According to r2SCAN+rVV10, HgV2O6 (P-1) has a magnetic moment per atom of 0.0 Bohr magnetons per atom.
At the HSE06 level, NbVO5 (No. 33) shows a V/N of 16 A^3/atom.
At the r2SCAN+rVV10 level, AgTe2 (No. 164) shows a V/N of 26 A^3/atom.
At the PBEsol level, CaPdH2 (P4/mmm) shows an electrical resistivity at 300 K of 8 μΩ-cm.
At the HSE06 level, RbNaSn2O3 (No. 155) shows a calculated minimum direct band gap of 2.44 eV, a ρ_calc of 4.38 g/cc and an energy above the convex hull of competing phases of 46 meV/atom.
According to optB86b-vdW, CaMg4Sb2Te2 (No. 166) has a calculated energy gap of 1.0 eV.
According to r2SCAN, LaPt2Be2C (No. 139) has a minimum over directions of the r2SCAN phonon-limited resistivity ρ at room temperature of 5.77 μΩ-cm, a resistivity ratio of the least conductive to the most conductive direction at the r2SCAN level of 7.52, a phonon-limited resistivity at 77 K from the Ziman formula (r2SCAN) of 1.25 μΩ-cm, a temperature coefficient of the phonon-limited resistivity at room temperature in r2SCAN of 0.399 % per K, a Drude momentum relaxation time at room temperature calculated with r²SCAN of 24.1 fs and an unscreened plasma frequency ω_p from the r²SCAN functional of 5.00 eV.
According to r2SCAN, lithium metasilicate (No. 36) has a conduction-band density of states effective mass of 0.56 m0, an effective electron mass m_n* in the direction of lowest mass of 0.52 m0, a maximum directional electron effective mass of 0.63 m0, a splitting between the lowest and next conduction bands at the conduction band minimum of 3.50 eV, a density of states effective mass of holes m_dh of 4.79 m0 and an effective hole mass m_h* along the direction of smallest mass of 2.18 m0.
According to PBE with spin-orbit coupling, In3AsSe3 (P3m1) has an electronic band gap E_g calculated with the PBE functional and spin–orbit coupling (SOC) of 0.00 eV.
According to r2SCAN, Ba2CuHg (Fm-3m) has a lowest plasma energy E_p over electric-field directions of 4.65 eV, a solar absorptance α_s (flat surface) of 42 %, a Q_LSP (−ε′/ε″) at 633 nm of 0.22, an optical reflectivity at a wavelength of 633 nm of 41 % and a T_vis (daylight, 10 nm thick film) of 41 %.
According to r2SCAN, averaged at 300 K, LiBeScN2 (No. 156) has an average effective mass of holes of 0.65 m0.
According to rev-vdW-DF2, Pd5AlI2 (No. 139) has a magnetic moment per atom of 0.0 Bohr magnetons per atom.